According to r2SCAN, Na6MnTe4 [P63mc] has a ΔEf of -1.0 eV/atom. According to r²SCAN+U, BaYFe2O5 [Pmma] has a ΔEf of -2.6 eV/atom. According to HSEsol, KSn2Cl5 [P21/c] has a ΔEf of -1.3 eV/atom. According to optB86b-vdW, Au4P2S6 [C2] has a ΔEf of -0.1 eV/atom.